We ran DFT (r2SCAN) on a (100) slab of CuAuYSi2 (space group I-4m2, tetragonal) (t_film = 8.1 Å) and found that its surface energy is 1.52 J m-2.

When a (0001) slab of SnAg6Mg8 (space group R-3, rhombohedral) (t_film = 11.2 Å) is calculated with DFT (r2SCAN) (remark: doubtful), the density of states within about 0.2 eV of the Fermi energy is 0.328 states/eV per atom.

We ran DFT (PBEsol) on Cu2PdHf2 (space group P4/mbm, tetragonal) and found that its density of states within about 0.2 eV of the Fermi energy is 0.771 states/eV per atom, its Voigt–Reuss–Hill shear modulus is 60.56 GPa, its Hill-averaged Young's modulus is 161.5 GPa, its C11 is 229.0 GPa, its C12 is 133.4 GPa and its C13 is 128.1 GPa.

When the (100) surface of Sc2Cr2CSi2 (space group C2/m) (4.2 Å film) is calculated with DFT (r2SCAN) (remark: doubtful: the cell isn't fully relaxed), the workfunction is 3.90 eV.

We ran DFT (PBEsol) on CsUHfTe5 (space group Pmma) and found that its theoretical density is 7.476 g/cm^3, its average nearest-neighbour interatomic distance is 3.068 Å, its unit-cell parameter a is 6.188 Å, its cell length b is 8.284 Å, its unit-cell edge length c is 10.29 Å and its average distance from Hf to its 8 nearest neighbors is 2.930 Å.

When PtTe5 (space group P2/m, monoclinic) is calculated with hybrid DFT (HSE06), the computed bandgap is 0.00 eV.

We ran hybrid DFT (HSE06) on a (010) slab of Pd2Se3 (space group Pbcn, orthorhombic) (t_film = 6.5 Å) (remark: doubtful: it includes the strain energy of another functional's geometry) and found that its surface energy is 0.50 J m-2.

We ran r²SCAN+SOC on a neutral Ir monovacancy (V(Ir)) in Pt2IrTi (space group P4/mmm, tetragonal) (32-atom host supercell) and found that its density of states within about 0.4 eV of the Fermi energy is 0.471 states/eV per atom.

We ran DFT (r2SCAN) on a (0001) slab of Ru3Nb (space group P6_3/mmc, hexagonal) (t_film = 6.5 Å) and found that its average nearest-neighbour interatomic distance is 2.628 Å, its slab thickness between the outermost nuclei is 4.243 Å and its separation of the closest pair of atoms is 2.590 Å.

When Se substituting for Cl in a sheet of CoO8Cl2 (1 in 6) is calculated with r²SCAN+rVV10 (remark: doubtful), the workfunction is 7.66 eV.

When a (100) film of CsVS3 (about 10 Å thick (on the ordered crystal's own axes), with O for the outermost S) is calculated with hybrid DFT (HSE06), the IP is 4.17 eV.

We ran DFT-LDA on a neutral As monovacancy (V(As)) (next to 2 Ga and 2 In) in Al2GaIn3As6 (space group Cm, monoclinic) (36-atom host supercell) and found that its computed width of the largest electronic gap close to E_F is 0.336 eV and its computed occupied-unoccupied gap is 0.000 eV.

When Al3GaHf2 (space group R-3m, rhombohedral) is calculated with hybrid DFT (HSE06), the density of states within about 0.4 eV of the Fermi energy is 0.254 states/eV per atom.

We ran GFN1-xTB (tight binding) on SnSi3C2Ge2 (space group P3m1, trigonal) and found that its density of states within about 0.4 eV of the Fermi energy is 0.143 states/eV per atom.

We ran DFT (r2SCAN) on a (101) film of Ti2Ni (about 14 Å thick ({310} on the underlying cubic axes), with Nb for the outermost Ti) and found that its workfunction is 3.51 eV.

When a Zn dopant on an Ag site (Zn(Ag)) (site 1 of 7) in In2Ag7Au3 (space group P3m1, trigonal) (on 1 of 28 sublattice sites) is calculated with hybrid DFT (HSE06) (remark: doubtful: it includes the strain energy of another functional's geometry), the energy of substitution is -0.11 eV.

When PtCaGe (space group P-62m, hexagonal) is calculated with PET-OMat-S (machine-learned potential), the formation energy from the elements is -0.83 eV atom⁻¹.

We ran DFT (r2SCAN) on Heusler Co2FeGe and found that its maximum local spin moment is 3.143 μB.

We ran hybrid DFT (HSE06) on a neutral Zn-on-Cd antisite (next to 4 S) in CdZn3S3Se (space group P3m1) (48-atom cell, from the pure elements) (remark: doubtful: it includes the strain energy of another functional's geometry) and found that its formation energy E_f is -0.58 eV.

When a (110) slab of BiNiZr (space group F-43m, cubic) (t_film = 8.8 Å) is calculated with DFT (r2SCAN), the surface energy is 0.89 J m-2.

We ran DFT (r2SCAN) on Ru2Nb3Ta (space group Amm2, orthorhombic) and found that its theoretical density is 11.09 g/cm^3, its average nearest-neighbour interatomic distance is 2.747 Å, its unit-cell parameter a is 4.525 Å, its cell length b is 4.518 Å, its unit-cell edge length c is 9.699 Å and its average distance from Ta to its 14 nearest neighbors is 2.967 Å.

We ran HSE03 on Pd8Fe2Sb (space group C2/m, monoclinic) and found that its computed bandgap is 0.00 eV.

When a (010) slab of AgBaF6 (space group C2/m, monoclinic) (t_film = 11.5 Å) is calculated with MS-PBEl, the computed bandgap is 0.00 eV.

When KGaSe2 (space group C2/c) is calculated with DFT (r2SCAN), the m_h* (harmonic average over directions) is 1.175 m0.